Crystal & System & Method & Remark & Integrated IR absorption intensity per cell, polarised along the surface normal [km/mol] \\
\hline
Cl-covered Si(001)-2×1 & band of the Ge-Si stretch of Si bonded to three Cl and Ge (mixed with the skeletal bend at Si bonded to three Cl and Ge; symmetric Si-Cl stretch of Cl bonded to Si; one mode per cell) at the reacting site after the step SiCl2(g) + Cl* → SiCl3* (at a surface Ge atom next to Ge), 2.4 nm² cell & rev-vdW-DF2 & not checked against measurements; the product may have lower forms & 0.3 \\
alpha-cristobalite SiO$_{2}$ (101) surface carrying 4.9 × 10¹⁴ single silanols/cm² & band of the bend of OH bonded to Si (mixed with the Si-O stretch of OH bonded to Si; the higher in wavenumber of 2 such; 4 modes per cell) at the reacting site after the step Hf-O-H* + HfCl4 → Hf-O-HfCl3* + HCl (earlier: HfCl4 binds at O-H and loses Cl as HCl, then H2O replaces the grafted group's Cl with OH, releasing HCl (three times)), 1.6 nm² supercell & r2SCAN+rVV10 & not checked against measurements; the product may have lower forms & 160 \\
β-Si3N4(0001) with 6.0 NH2 and 6.0 NH per nm² & band of the bend of CH bonded to two C and Hf (mixed with the C-C stretch of CH bonded to two C and Hf; the highest in wavenumber of 5 such; one mode per cell) at the reacting site after the step N-H* + Hf(MeCp)2Me(OMe) → N-Hf(MeCp)2(OMe)* + CH4, 1.5 nm² cell & PBEsol & not checked against measurements; the product may have lower forms & 1.0 \\